DFT results

PET-OMat-S (machine-learned potential) run on InB2P2As (space group P3m1) (remark: without LO-TO splitting) finished: ω_max(Γ) = 709 cm-1
r²SCAN run on 3C-SiC (space group F-43m), -2.4% uniaxial strain along [110], other dimensions held finished: hole effective mass (harmonic mean over directions) = 0.494 m_e, strain energy per atom = 10.29 meV atom⁻¹, uniaxial stress σ (positive in tension) = -13.59 GPa; vs measured: unstrained SiC (3C, F-43m): hole mass = 0.45 m_e